Al2B2P3N [P3m1] / PBE (remark: doubtful: the cell and its end members may not have kept one structure) / mixing enthalpy with respect to P3m1 AlBN2 and P3m1 AlBP2: -18.04 meV/atom